At the PBEsol on r2SCAN+rVV10 geometries level, an isolated slab with 8 metal-atom layers built from bulk ferroelectric Pca21 Hf0.5Zr0.5O2 in the (011) orientation (polarization along c, Hf and Zr on alternating planes, (1×2) surface cell of 75 Å² with 3 OH⁻ bound to the positive side and 3 H⁺ to the negative side) (remark: not checked against measurements; it may have no barrier to the lower form; sensitive to the arrangement of H; only metastable) shows a vacuum level at the polarization's positive face minus that at its negative face of 0.04 eV.